Simulation summary

r2SCAN predicts that TcFe5 (P4/mmm, #123) has a formation energy from the elements of 0.02 eV/atom.

r2SCAN+rVV10 predicts that Nb4N5 (I4/m, #87) has a formation energy from the elements of -1.31 eV/atom.

r2SCAN gives Mg5VRh6 (Cmmm, #65) a formation energy from the elements of -0.53 eV/atom.

r2SCAN+rVV10 gives stannite CuZn2InSe4 a formation energy from the elements of -0.68 eV/atom.

r2SCAN gives CdSi2O5 (Pbam) a formation energy from the elements of -2.46 eV/atom.

r2SCAN predicts that BaLaCu10 (Pmmm, #47) has a formation energy from the elements of -0.04 eV/atom.

HSE06 gives Sr3MoO6 (R-3, #148) a formation energy from the elements of -2.64 eV/atom.

rev-vdW-DF2 predicts that orthorhombic copper monoselenide has a formation energy from the elements of -0.12 eV/atom. When it is measured, the formation enthalpy is -36.8 kJ/mol (β, 298 K).

r2SCAN gives BaGd2Se4 (Pnma, #62) a formation energy from the elements of -2.28 eV/atom.

r2SCAN predicts that TlBaVO4 (Pnma, #62) has a formation energy from the elements of -2.59 eV/atom.

r2SCAN gives SrGaH5 (Pnma, #62) a formation energy from the elements of -0.30 eV/atom.

r2SCAN predicts that Sr4Nb3O10 (Pbca, #61) has a formation energy from the elements of -3.08 eV/atom.

r2SCAN gives Mg2In3CrS8 (R-3m, #166) a formation energy from the elements of -1.08 eV/atom.

r2SCANh gives WMo2O6 (P2_1/c, #14) a formation energy from the elements of -2.08 eV/atom.

r2SCAN+rVV10 predicts that Hg2CdSe3 (Cc, #9) has a formation energy from the elements of -0.39 eV/atom.

r2SCAN predicts that Tm5Cd3 (P6_3/mcm, #193) has a formation energy from the elements of -0.21 eV/atom.

r2SCAN predicts that Zn3TeS2 (Cc, #9) has a formation energy from the elements of -0.80 eV/atom.

r2SCAN+U predicts that β-VTeO4 (P2_1/c, #14) has a formation energy from the elements of -1.83 eV/atom.

r2SCAN predicts that PuNbO4 (C2/c, #15) has a formation energy from the elements of -3.27 eV/atom.

r2SCAN+rVV10 gives In3AsSe2 (I4/mmm, #139) a formation energy from the elements of -0.48 eV/atom.

r2SCANh gives CaGe2O5 (Pbam, #55) a formation energy from the elements of -2.29 eV/atom.

r2SCAN+rVV10 predicts that Y3Cu2 (P4/mbm, #127) has a formation energy from the elements of -0.12 eV/atom.

r2SCAN predicts that Ba3Lu2O7 (I4/mmm, #139) has a formation energy from the elements of -3.00 eV/atom.

r2SCAN+rVV10 gives Nb3SBr4Cl3 (P3m1, #156) a formation energy from the elements of -1.38 eV/atom.